Simulation summary

Compound & Space group & Case & Theory & Remark & Calculated band gap [eV] & observed \\
\hline
ordered HgSe$_{0.5}$Te$_{0.5}$ & P3m1 & - & HSEsol & - & 0.0 & - \\
ordered In$_{0.5}$Ga$_{0.5}$P & P3m1 & ε$_{biax}$ = +4.5% in the (0001) plane & DFT (PBE) & - & 0.3 & unstrained In0.5Ga0.5P (alloy, F-43m): band gap = 1.85 eV (direct) \\
Tl2CO3 & C2/m & - & mBJ & - & 3.6 & - \\
ordered Sc$_{0.8}$In$_{0.2}$N & I4/m & +2% biaxial strain in (001), no Poisson relaxation & optB88-vdW & - & 1.0 & - \\
Ga$_{5}$P$_{2}$As$_{2}$Sb & I$\bar{4}$m2 & ε$_{biax}$ = +3.6% in the (001) plane & TPSS & - & 0.4 & - \\
AlIn$_{4}$AsSb$_{4}$ & R$\bar{3}$m & - & DFT (PBEsol) & - & 0.0 & - \\
AlGa$_{3}$In$_{2}$N$_{6}$ & Pm & ε$_{biax}$ = -0.75% in the (001) plane & HSE06@PBE & - & 1.6 & - \\
YAuO2 & P63/mmc & +3% biaxial strain in the (0001) plane & SCAN & - & 3.0 & - \\
kyanite (Al$_{2}$SiO$_{5}$) & P$\bar{1}$ & - & HSE06@PBE & - & 7.3 & band gap = 9.4 eV (kyanite, 300 K, normal-incidence specular reflectance) \\
SnZrSSe$_{3}$ & - & 2D sheet, uniaxially strained by +3.6% along a shortest lattice vector, transverse dimensions unchanged & DFT (PBEsol) & - & 0.0 & - \\
ZrCl$_{4}$ & P2/c & ε$_{biax}$ = -2.4% in the (010) plane & PBE+D3(BJ) & - & 3.6 & - \\
TiO & Pm-3m & - & r2SCAN+rVV10 & - & 0.0 & - \\
AgO4I & I-42m & -1% biaxial strain in the (001) plane & DFT-LDA & doubtful: the gap is so narrow that the bands may be crossed or inverted & 0.1 & unstrained AgO4I (I41/a): band gap = 1.69 eV (direct) \\
Hf$_{2}$SrBaO$_{6}$ & P4/mmm & ε$_{biax}$ = +2% in the (001) plane & WC & - & 3.4 & - \\
TiCaO$_{3}$ & Pm$\bar{3}$m & at the lattice parameters of CaZrO$_{3}$ & HSE06 hybrid DFT & - & 2.9 & unstrained TiCaO3 (perovskite): band gap = 3.5 eV (approximate value) \\
WSe$_{3}$ & P2$_{1}$/c & - & r2SCAN0 & - & 0.0 & - \\
Mo$_{3}$WS$_{5}$Se$_{3}$ & Pm & - & PBE+D3(BJ) & - & 0.7 & - \\
Ag3Bi2SbS6 & P-3m1 & at 6 GPa & HSEsol & - & 0.5 & - \\
LaKTe$_{2}$ & R$\bar{3}$m & uniaxial [1$\bar{1}$00] strain of +3%, laterally clamped & HSE06@PBE & - & 2.3 & - \\
Al$_{3}$In$_{3}$P$_{4}$As$_{2}$ & Cm & - & HSE06@PBE & - & 2.2 & - \\
BiAgO$_{2}$ & P4mm & - & PBE+D3 & doubtful: the gap is so narrow that the bands may be crossed or inverted & 0.1 & - \\
TaSbO$_{5}$ & Pm & - & HSE06@PBE & - & 3.3 & - \\
Ru$_{3}$Lu$_{2}$Si$_{5}$ & Ibam & - & DFT (PBE) & - & 0.0 & - \\
Sn$_{4}$SSe$_{4}$Te$_{3}$ & Pm & - & HSEsol & - & 0.0 & - \\